Calculated properties

Compound & Symmetry & Case & Functional & Result \\
\hline
stannite Ag2CdGeSe4(100) surface & - & 14.7-Å-thick slab & PBEsol & electron affinity 5.2 eV \\
Na3Ba3AsSb2 & P-62m & (10-10) surface, 21.6 Å film & PBEsol & electron affinity 2.3 eV \\
Cd2SnGeAs4 & I-42m & - & LDA & density of states within about 0.2 eV of the Fermi level 0.131 states/eV per atom \\
LaCu2GaGe (lanthanum copper gallium germanide) & I4mm & Au substituting for Ga, 1-in-5 replacement & rev-vdW-DF2 & density of states within about 0.4 eV of the Fermi level 0.429 states/eV per atom \\
CdZn3Se3Te & Imm2 & - & r2SCAN & formation energy -0.7 eV per atom \\
Cu2RuPtZn & C2 & - & PBEsol & theoretical band gap 0.0 eV \\
zirconium vanadate (ZrV2O7) & Pa-3 & Ti substituting for Zr, 1-in-4 replacement & r2SCAN & lattice constant a 8.820 Å; mean distance from the doped site to its 6 nearest neighbours 1.943 Å; change in volume per atom -3.132 % \\
BaGeAs2(110) surface & I-42d & 10.5-Å-thick slab & r2SCAN & ionization potential 4.2 eV \\